| compound | symmetry | method | result |
|---|---|---|---|
| CaAgZnF$_6$ | P4$_2$nm | r²SCAN | mean electron mass 16.00 m_e |
| Sr$_2$CdZn$_4$Sn$_3$ | P-4m2 | r²SCAN | unscreened plasma energy of free electrons 4.20 eV; least unscreened plasma energy over polarisations 1.95 eV; lowest plasmon 11.64 eV; sunlight absorbed by an opaque piece 44 %; daylight through a 10 nm film 18 %; width of hyperbolic range 0.41 eV |
| ordered ScBr$_{1.5}$Cl$_{0.5}$ | C2/m | r2SCAN+rVV10 | electrons per atom (filled shells, Sc 3d) 1.7; band centre from the valence band top (filled shells, Sc 3d) -2.82 eV; electrons per atom (filled shells, Br 4p) 5.4; band centre from the valence band top (filled shells, Br 4p) -5.00 eV; electrons per atom (filled shells, Cl 3p) 5.5; band centre from the valence band top (filled shells, Cl 3p) -5.68 eV |
| Co$_4$PdPt$_5$ | P4/mmm | r²SCAN | permittivity at 633 nm (ε1) -12; permittivity at 633 nm (ε2) 27 |